First-principles data

When Cd2SnSiAs4 (I-4) is calculated with BEEF-vdW, the volume per atom is 27.6 A^3/atom.

When Ir6Zn3Al2Ga (Immm) (+1.2% shear strain between [001] and [010]) is calculated with r2SCAN, the DOS within ~0.4 eV of E_F is 0.266 states/eV per atom, the energy relative to the unstrained structure is 0.812 meV/atom and the shearing stress (τ) is 1.597 GPa.